Computed values

- K₂ZnCl₂F₂ (I4/mmm): HSE06 theoretical band gap 6.04 eV
- K₂BaUTe₄ (P2/m): r2SCAN+rVV10 distance to the convex hull 29 meV/atom, cohesive energy of the solid 3.93 eV/atom, ρ_calc 5.08 g cm⁻³
- TiFeCo2Ir2Ga2 (P-4m2): r²SCAN Ti-site μ_spin magnitude (incl. SOC) 0.18 μ_B, Fe-site μ_spin magnitude (incl. SOC) 3.16 μ_B, Co-site μ_spin magnitude (incl. SOC) 1.54 μ_B, Ir-site μ_spin magnitude (incl. SOC) 0.21 μ_B, total spin magnetic moment with spin-orbit coupling 6.00 μB per formula unit
- TlFeBr₅ (P1̄): r2SCAN+U+rVV10 magnetic moment 0.00 μ_B/atom